Simulation summary

RPBE on r²SCAN geometries gives Nb on Si's site in NiSi2 (space group Fm-3m) (rich limits set by the pure elements or spontaneous vacancies, ignoring other compounds) (remark: not checked against measurements) a solution energy (Ni-rich, Nb from bulk Nb) of 0.10 eV and a solution energy (Si-rich, Nb from bulk Nb) of 0.57 eV.
optB86b-vdW on r²SCAN geometries gives a Zr-for-Os substitution (Zr<sub>Os</sub>) in cubic OsAl (space group Pm-3m, no. 221) (remark: not checked against measurements) a solution energy (against bulk Zr and bulk Os) of 0.15 eV.
r²SCAN+rVV10 on r²SCAN geometries gives an extra Ir atom in amorphous Al2SiO5 (charge 0, mean over cells' lowest sites) (remark: not checked against measurements; a learned potential made the glass) a solution energy (against bulk Ir) of 3.94 eV and a solution energy (against a free Ir atom) of -3.64 eV.
r²SCAN on r²SCAN+rVV10 geometries gives one Ar atom in TiSi<sub>2</sub>O<sub>6</sub> (amorphous) (min.-energy site, 1 cell, d(center–nearest atom) = 3.08 Å in pristine glass, min. contact d(Ar···O) = 3.13 Å) (remark: not checked against measurements; a learned potential made the glass) a solution energy (from the free gas, negative if bound) of -0.06 eV.
RPBE on r²SCAN geometries gives Ga interstitial in a-WSi<sub>2</sub> (inserted into the largest voids, then relaxed, average over sites) (remark: not checked against measurements; a learned potential made the glass) a solution energy (against bulk Ga) of 0.58 eV.
r²SCAN on r²SCAN+rVV10 geometries predicts that one Ne atom in ZrSiO<sub>4</sub> (amorphous) (min.-energy site, 1 cell, d(center–nearest atom) = 2.81 Å in pristine glass, min. contact d(Ne···O) = 2.83 Å) (remark: not checked against measurements; a learned potential made the glass) has a solution energy (from the free gas, negative if bound) of -0.05 eV.
r2SCAN gives B trapped at a vacancy of Si in TiSi2 (space group Cmcm) (the lowest of the inequivalent Si sites, B next to 2 Si and 6 Ti, including the vacancy's formation, B taken from B2H6 with release of H2, removed Si referred to the pure element) (remark: not checked against measurements) a solution energy (without zero-point energy) of 0.45 eV and a solution energy (with zero-point energy) of 0.09 eV.
PBEsol on rescaled r²SCAN geometries gives B trapped at a vacancy of Al in Ta2AlC (space group P63/mmc) (B next to 4 Al and 6 Ta, including the vacancy's formation, B taken from α-rhombohedral B, removed Al referred to the pure element) (remark: not checked against measurements) a solution energy (without zero-point energy) of 2.55 eV.
PBEsol on rescaled r²SCAN geometries predicts that vacancy-trapped phosphorus in cubic W (space group Pm-3n, no. 223) (ground-state W vacancy site, 10 W around P, vacancy formation counted, P delivered from PH<sub>3</sub> with H<sub>2</sub> by-product) (remark: not checked against measurements) has a solution energy (without zero-point energy) of 0.62 eV and a solution energy (with zero-point energy from r2SCAN) of 0.43 eV.
PBEsol on rescaled r²SCAN geometries gives an O interstitial defect (O<sub>i</sub>) in cubic RuTi (space group Pm-3m, no. 221) (lowest-energy site, O coordinated by 2 Ru and 4 Ti, O from H<sub>2</sub>O with H<sub>2</sub> as by-product) (remark: not checked against measurements) a solution energy (without zero-point energy) of 1.11 eV and a solution energy (with zero-point energy from r2SCAN) of 0.90 eV.
r²SCAN+rVV10 on rescaled r²SCAN geometries predicts that He trapped at a vacancy of Ru in RuSi (space group Pm-3m) (He next to 8 Si and 6 Ru, including the vacancy's formation, He taken from He gas, removed Ru referred to the pure element) (remark: not checked against measurements) has a solution energy (without zero-point energy) of 3.80 eV and a solution energy (with zero-point energy from r2SCAN) of 3.92 eV.
RPBE on rescaled r²SCAN geometries gives the V_Mo–Cl complex in hexagonal MoP (space group P-6m2, no. 187) (Cl with 2 Mo and 6 P neighbors, including Mo vacancy formation, chemical potentials from gaseous Cl<sub>2</sub> for Cl and the pure element for Mo) (remark: not checked against measurements) a solution energy (without zero-point energy) of 5.25 eV and a solution energy (with zero-point energy from r2SCAN) of 5.29 eV.